| crystal | system | method | remark | distance between the chlorine solute and its closest rhodium neighbor [Å] | Bader charge on the Cl solute atom [e] | V$_{Vor}$(Cl solute) [Å^3] |
|---|---|---|---|---|---|---|
| Cl at the coherent interface of Rh(111) with Ru(0001) | most stable site, one solute atom per 0.75 nm², matched at 1:1 surface cells, rotated by 0°, Ru strained by -0.6% and -0.6% | r²SCAN | an idealized interface, with no sites tried inside the Ru | 2.37 | -0.42 | 14.4 |